When Pt2Mo-type VNi2 is calculated with GGA-PBEsol, the density of states N(E) averaged over approximately E_F ± 0.2 eV is 0.845 states/eV per atom, the average band velocity magnitude at E_F is 3.529 10⁵ m/s, the directionally averaged bare plasma frequency is 5.394 eV and the ρ × λ (directional average) is 6.714 10⁻¹⁶ Ω m².
We ran optB88-vdW on TaSi (Immm) and found that its density of states N(E) averaged over approximately E_F ± 0.2 eV is 0.208 states/eV per atom and its average band velocity magnitude at E_F is 3.591 10⁵ m/s.
We ran r²SCAN+SOC on tetragonal Ti2Mo2N3 (No. 139) and found that its density of states N(E) averaged over approximately E_F ± 0.2 eV is 0.373 states/eV per atom.
When Sn3GeSi6 (R3m) (+2.25% shear strain between [0001] and [11-20]) is calculated with GFN1-xTB (tight binding), the strain energy is 0.935 meV atom⁻¹ and the τ is 0.538 GPa.